formula & space group & case & theory & result \\
\hline
Na₃Ag & Pmmn & - & r2SCAN & bulk modulus B 15 GPa \\
HfTe & P6̄m2 & - & r2SCAN & crystallographic density D_x 10.84 g/cm³; E_compound − E_competing phases 42 meV per atom; cohesive energy of the solid 5.08 eV atom⁻¹; density of states at the Fermi energy 0.09 per eV per atom \\
KTlO2 & R-3m & - & G0W0@r2SCAN (with r2SCAN's spin-orbit coupling added) & smallest direct bandgap in single-shot GW (G₀W₀) with spin–orbit effects 2.32 eV; calculated offset of the smallest direct gap above the band gap in G0W0 with SOC 0.13 eV \\
CsSrHg₄ & P6/mmm & - & r2SCAN & cell volume per atom 34.8 Å³ per atom \\
ZnBe₃Se₄ & I4̄2m & temperature: 300 & Boltzmann equation in r2SCAN & BTE-calculated mean phonon thermal conductivity κ_ph at 300 K using the r²SCAN functional 25.81 W/m·K; κ_lat along the lowest-conductivity axis (T = 300 K, BTE, r²SCAN) 25.26 W/m·K; κ_L,max/κ_L,min at 300 K (r2SCAN, BTE) 1.03; average frequency-normalised phonon broadening at 300 K at the r2SCAN level 0.5 % \\
L12 Ni3Ge & Pm-3m & (111) surface & r2SCAN & surface energy per unit area 1.81 J m-2 \\
Mg₂Ge₂As₃P & C2 & - & a fit to the RPA's screening (on r2SCAN's bands) & inverse screening radius 1.16 Å⁻¹ \\
LiRhAl₃ & Cmcm & - & r2SCAN+rVV10 & second-largest principal plasma energy ħω_p as a fraction of the largest 1; α_sol (flat surface) 41 %; visible light transmission (VLT) at 10 nm film thickness 29 %; Q_LSP (−ε′/ε″) at 633 nm 0.03; reflectance at 633 nm 50 %; ΔR between polarizations at 633 nm 11 points \\
PbLa₂Te₄ & C2/m & - & strained cells' levels (r2SCAN, without spin-orbit coupling) & electron deformation potential 2.1 eV \\
La2NiN & Cmcm & (130) surface, no spin & r2SCAN & surface energy per unit area 1.00 J m-2 \\
SmFeCo & Imma & - & r2SCAN, from the optical spectrum & Drude plasma energy ħω_p 3.30 eV \\
La₂InBi₄ & P4̄m2 & - & r2SCAN+rVV10 & cell volume per atom 32.7 Å³ per atom \\